DFT results

With rev-vdW-DF2//r2SCAN+rVV10, we obtain for the reaction HfCp(NMe2)3 → Hf(C5H5)(NMe2)2* + NMe2* (HfCp(NMe2)3 = (cyclopentadienyl)tris(dimethylamido)hafnium) at a full inhibitor layer of butanal (bound by butanal → C4H7O* + ½ H2; 3.8 per nm²) on bare Ru(0001) (1.57 nm² cell) (remark: not checked against measurements) a ΔE_r for forming the adsorbed products from the non-interacting reactants of 1.26 eV.